double perovskite Sr2AlTaO6 [Fm-3m] (at 4 GPa) was studied in DFT-HSE06, where its V/N equals 11.6 Å³/atom.